HSE06 predicts that the point defect $\mathrm{Br_{Te}}$ (site 2 of 6) in trigonal Be3 Cd1 Te6 Zn2 (P3m1) (1 out of 24) (remark: doubtful: it includes the strain energy of another functional's geometry) has a substitutional energy of 1.38 eV.
HSE06+D3(BJ) gives the point defect $\mathrm{Bi_{Te}}$ in trigonal ordered In$_{0.25}$Ga$_{0.75}$Te$_{0.25}$Se$_{0.75}$ (P3m1) (1 out of 4) a theoretical largest energy gap near the Fermi level of 0.395 eV and a theoretical electronic gap between occupied and empty levels of 0.000 eV.
r²SCAN gives tetragonal Ge3 Pb1 Te12 (I4/mmm) (remark: doubtful: the cell and its end members may not have kept one structure) a mixing energy relative to PbTe$_3$ and GeTe$_3$ in the P4/mmm structure of 0.947 meV atom⁻¹.
PBEsol gives the point defect $\mathrm{Vac_{Sb}}$ (q = 0) (site 4 of 4) in monoclinic ordered Ga$_{0.25}$Al$_{0.75}$Sb (Cc) (cell size N$_{atoms}$ = 32) a theoretical electronic gap between occupied and empty levels of 0.000 eV.
HSE06 gives the point defect $\mathrm{Vac_{Li}}$ (q = 0) in tetragonal Ga1 Li1 O4 Zn2 (I-42m) (32-atom supercell, referenced to the pure elements) (remark: doubtful: it includes the strain energy of another functional's geometry) a formation enthalpy of 5.81 eV.
WC predicts that the point defect $\mathrm{Vac_{Lu}}$ (q = 0) in Sr$_2$LuNbO$_6$ double perovskite (cell size N$_{atoms}$ = 40) has a theoretical largest energy gap near the Fermi level of 2.819 eV and a theoretical electronic gap between occupied and empty levels of 0.000 eV.
OFR2 gives monoclinic Cd4 Se5 Te1 Zn2 (Cm) a theoretical energy band gap of 0.77 eV.
HSE03 predicts that the point defect $\mathrm{Ir_{Rh}}$ (8-fold site) in tetragonal Ni1 Rh3 Zn4 (P4/mmm) (1 out of 12) (remark: doubtful) has an electronic DOS in a window of about ±0.4 eV centered on the Fermi energy of 0.347 states/eV per atom.
HSE06 gives a (010) slab of monoclinic F3 In1 Tl1 (C2/m) (4.4 Å slab) a theoretical lowest direct band-gap energy E$_{dir}$ of 4.354 eV.
PBEsol predicts that the point defect $\mathrm{Ta_{Ni}}$ in wolframite-type nickel(II) molybdate (P2/c) (1 out of 4) (remark: not the ground state) has a substitutional energy of -4.95 eV.
MACE-MPA-0 (machine-learned potential) predicts that the (10-10) surface of YSc2Pd4In (R-3m) (6.7 Å film) has a surface formation energy of 1.10 J/m2.
MACE-MPA-0 (machine-learned potential) predicts that the point defect $\mathrm{Vac_{Cd}}$ (q = 0) (site 1 of 2) in monoclinic Cd2 Hg1 Te6 Zn3 (Pm) (24-atom supercell, referenced to the pure elements) has a formation enthalpy of 1.58 eV.